DFT results

DFT-HSE06 predicts that iridium replacing magnesium in ordered Mg0.125Zn0.875Se in F-43m (an ordered alloy) has a shortest Ir–Se separation, defect charge -1 of 2.43 Å and an off-centre displacement of the Ir atom at charge -1 of 0.30 Å.